Computed values

According to SCAN, Ni2PdSn2 [P3m1] (+1.5% biaxial strain in the (0001) plane) has an average DOS within approximately ±0.2 eV of the Fermi level of 0.436 states/eV per atom.
At the DFT-HSE06 level, Mn₃Al₂B₂ [Cmmm] (spins alternating (100) planes) (remark: doubtful: it includes the strain energy of another functional's geometry) shows an energy difference ΔE with respect to the ferromagnetically initialised state of 19.56 meV per Mn atom.
At the DFT-r2SCAN level, Co2Cu5Al [R-3m] (-1.5% uniaxial strain along [0001]) shows a total magnetic moment per atom of 0.45 μB/atom.
At the DFT-r2SCAN level, Li₄HF₃ [Pm3̄m] (+1.5% uniaxial strain along [111], other dimensions held) shows an energy difference ΔE with respect to the unstrained lattice of 0.536 meV atom⁻¹ and a stress along the uniaxial loading direction (positive for tension) of 2.290 GPa.
According to DFT-r2SCAN, MgLi₄P₂ [P4₂/mnm] has an atomic volume of 14.9 Å³/atom.
According to DFT-r2SCAN, Ru₂Te [P6₃/mmc] has an average DOS within approximately ±0.2 eV of the Fermi level of 0.943 states/eV per atom, a GH of 50.74 GPa, a Young's modulus (Voigt–Reuss–Hill average) of 139.4 GPa, a C11 of 263.1 GPa, a C12 of 186.9 GPa and a C13 of 134.3 GPa.
At the AM05 level, LiCa₂AgCl₆ [R3] (+2% biaxial strain in the (0001) plane, other dimensions held) shows a hole effective mass mh* harmonically averaged over directions of 3.145 m_e, an energy difference ΔE with respect to the unstrained lattice of 4.168 meV atom⁻¹ and a direction-averaged in-plane stress σip (positive for tension) of 1.300 GPa.
According to DFT-r2SCAN, coesite (SiO₂) has a hole effective mass mh* harmonically averaged over directions of 3.488 m_e.
According to r2SCAN-L, HfCuIn [P6̄2m] (+0.5% biaxial strain in the (0001) plane) has an average DOS within approximately ±0.2 eV of the Fermi level of 0.358 states/eV per atom, an energy difference ΔE with respect to the unstrained lattice of 0.388 meV atom⁻¹ and a direction-averaged in-plane stress σip (positive for tension) of 0.812 GPa.
According to PBEsol+DMFT, Ti₄CoHg [P4/mmm] has a maximum long-time d-shell magnetic moment in the paramagnetic phase of 0.295 Bohr magnetons, a maximum short-time (τ = 0) d-shell moment of 1.693 Bohr magnetons and a quasi-particle mass in units of the bare band mass of 1.308.
At the DFT-PBEsol level, AuCu I (+1.6% uniaxial strain along [110]) (remark: doubtful) shows a mean Fermi speed of 9.319 10⁵ m/s.
According to DFT-r2SCAN, Pt₂Ni₂AgRu₃ [I4mm] has a lattice constant a of 3.841 Å, a unit-cell edge length c of 14.78 Å, a theoretical density of 13.99 g/cm3 and a nearest-neighbor distance averaged over all atoms of 2.617 Å.
According to DFT-PBEsol, Sn₂GePb₅ [Imm2] (remark: without LO-TO splitting) has a highest Γ-point phonon frequency of 170 cm⁻¹.
According to rSCAN, KS [Fm3̄m] has an average DOS within approximately ±0.2 eV of the Fermi level of 3.619 states/eV per atom and a mean Fermi speed of 1.107 10⁵ m/s.
At the DFT-PBEsol level, RbAsH₄ [C2] shows a theoretical lowest direct bandgap of 2.361 eV.
According to PET-OMAD-S+D3(BJ) (machine-learned potential), Bi₂Se₂Te [R3m] has a GH of 20.80 GPa, a Young's modulus (Voigt–Reuss–Hill average) of 54.23 GPa, an energy relative to the Pm phase of -30.27 meV atom⁻¹ and a Poisson's ratio (Voigt–Reuss–Hill average) of 0.304.
At the SCAN level, Cs₂K₂HfSe₄ [C222] shows a theoretical lowest direct bandgap of 2.778 eV.
At the DFT-PBEsol level, CaAl₂S₄ [I422] (+1.6% uniaxial strain along [100], other dimensions held) shows a nearest-neighbor distance averaged over all atoms of 2.371 Å, a shortest Ca–neighbor distance in the first coordination shell of 3.014 Å and a longest Ca bond length in the first coordination shell of 3.062 Å.
At the EAM (force field) level, Mo₃Pt₅ [Pmm2] shows a bulk modulus of 209 GPa.
At the DFT-r2SCAN level, SnSiO3 [P2/c] shows an atomic volume of 14.9 Å³/atom.
According to DFT-r2SCAN, Pb₇Se₃Te₄ [R3̄m] (-0.8% uniaxial strain along [0001]) has an energy difference ΔE with respect to the unstrained lattice of 0.305 meV atom⁻¹ and a stress along the uniaxial loading direction (positive for tension) of -0.350 GPa.
According to DFT-r2SCAN, V₆CO₂ [P3̄1m] has a formation energy from the elements of -1.14 eV/atom.
As measured, HfCo2 (Fd-3m) has a C11 of 256 GPa. According to DFT-r2SCAN, C15 HfCo₂ has an average DOS within approximately ±0.2 eV of the Fermi level of 0.490 states/eV per atom, a spin polarization near EF of -2.49 %, a GH of 90.87 GPa, a Young's modulus (Voigt–Reuss–Hill average) of 234.1 GPa, a C11 of 280.9 GPa and a C12 of 136.0 GPa.
At the r2SCAN+D3(BJ) level, TeSO₄ [C2/c] (at 8 GPa) shows an atomic volume of 13.8 Å³/atom.